With HSE06 on r2SCAN geometries, we obtain for an O atom (bonded to 1 Ga and 3 Zn; 3.55 Å from the defect) at an O vacancy holding two H (charge +2; as one H on metal and a hydroxyl; the missing O was bonded to 3 In and 1 Ga; nearest metals In at 2.1 Å, In at 2.2 Å, Ga at 2.3 Å, In at 2.4 Å and Ga at 3.4 Å) in InGaZnO4 with an amorphous structure (remark: such values missed their lab check; a learned potential made the glass) a quadrupole coupling C_Q of ¹⁷O of 4.15 MHz.